[r2SCAN+U] Bi2FeSnO6 (bismuth iron tin oxide) (P21/c, no. 14): single-crystal elastic constant C11 = 216 GPa, single-crystal elastic constant C12 = 95.8 GPa, single-crystal elastic constant C13 = 112 GPa, single-crystal elastic constant C22 = 212 GPa, single-crystal elastic constant C23 = 129 GPa, single-crystal elastic constant C33 = 238 GPa
[DFT (r2SCAN)] Mo3Al2Ge4 (molybdenum aluminum germanide) (C2, no. 5): single-crystal elastic constant C11 = 338 GPa, single-crystal elastic constant C12 = 77.8 GPa, single-crystal elastic constant C13 = 94.0 GPa, single-crystal elastic constant C22 = 335 GPa, single-crystal elastic constant C23 = 95.5 GPa, single-crystal elastic constant C33 = 400 GPa
[DFT (r2SCAN)] BaAgCrSe3 (barium silver chromium selenide) (P21/m, no. 11): single-crystal elastic constant C46 = -2.0 GPa
[DFT (r2SCAN)] Mg8Ga2Sn (C2/m): single-crystal elastic constant C46 = 0.8 GPa
[DFT (r2SCAN)] Sc3PdSi3 (scandium palladium silicide) (C2/m, no. 12): single-crystal elastic constant C46 = 5.6 GPa
[DFT (r2SCAN)] Y(HSO4)3·H2O (P-1): single-crystal elastic constant C44 = 18.4 GPa, single-crystal elastic constant C55 = 26.6 GPa, single-crystal elastic constant C66 = 21.7 GPa, single-crystal elastic constant C14 = -0.2 GPa, single-crystal elastic constant C15 = 11.7 GPa, single-crystal elastic constant C16 = -5.5 GPa
[r2SCAN+U] MnSc6O12 (R-3): single-crystal elastic constant C11 = 309 GPa, single-crystal elastic constant C12 = 138 GPa, single-crystal elastic constant C13 = 128 GPa, single-crystal elastic constant C33 = 293 GPa, single-crystal elastic constant C44 = 103 GPa, single-crystal elastic constant C14 = -3.5 GPa
[r2SCAN+U] LiBaCrF6 (lithium barium chromium fluoride) (P21/c, no. 14): single-crystal elastic constant C44 = 26.5 GPa, single-crystal elastic constant C55 = 30.2 GPa, single-crystal elastic constant C66 = 27.4 GPa, single-crystal elastic constant C15 = -1.7 GPa, single-crystal elastic constant C25 = 0.6 GPa, single-crystal elastic constant C35 = -8.9 GPa